| Compound | Space group | Theory | Crystal density [g/cm^3] | E_coh [eV per atom] |
|---|---|---|---|---|
| Al1 B1 Na2 O4 | P2_1/c | r²SCAN | 2.91 | 5.45 |